DFT results

crystal; case; theory; bond dissociation enthalpy at 298 K [kJ mol⁻¹]
gas-phase reaction AuMe(CNMe) → AuMe + CNMe; CNMe: methyl isocyanide; CCSD(T)//PBE0-D3(BJ); 164.1